Calculated properties

Sn₂PbMgTe₄ (space group P2/m) by AK13 (remark: doubtful) => mean electronic relative permittivity 20.11, long-wavelength refractive index (mean over directions) 4.484
In2Ni2BiSb (space group P-4m2) by HSE06 => computed band gap 0.00 eV
Nb4VMo (space group P-3m1) by PBEsol => bulk modulus 196 GPa
Ba2CaS3 (space group P-3m1) by PBEsol (remark: without LO-TO splitting) => top optical phonon 270 cm-1
AuCuGa2TeSe3 (space group Cm) by PBEsol => bulk modulus 64 GPa
NaYIn2Br6 (space group R3), +3.6% shear strain between [0001] and [11-20] by HISS => computed band gap 4.53 eV
WIrNiSi3 (space group Pmm2) by PET-OMat-S (machine-learned potential) => highest zone-centre vibration of the computed cell 364.6 cm⁻¹
Al₂In₄NSb₅ (space group Pm) by MS-B86bl => volume 29.7 Å³/atom